DFT results

crystal; symmetry; case; method; result
LuVNO; P4/mmm; biaxially strained by +1.5% in the (001) plane; HSE06; strain normal to the (001) plane -0.449 %
TiW2NiSi4; Pm; -; PBEsol; "density of states within about 0.2 eV of the Fermi level 0.671 states/eV per atom; shear modulus (Hill average) 57.07 GPa; Young's modulus (Hill average) 156.6 GPa; Poisson's ratio (Hill average) 0.371; longitudinal speed of sound in a polycrystal 5.569 km/s; transverse speed of sound in a polycrystal 2.518 km/s"